{"compound": "MoO32Si7Sr16(100) slab", "space_group": "P1", "method": "PBEsol", "γ_surf [J/m²]": 0.88}
{"compound": "rock-salt CdSe", "system": "treated as non-magnetic", "method": "r2SCAN+rVV10", "formation energy per atom [eV atom⁻¹]": -0.67, "experimental value": "CdSe (α, P63mc): formation enthalpy -143.8 kJ/mol (298.15 K, second law evaluation, transpiration vapour pressure)"}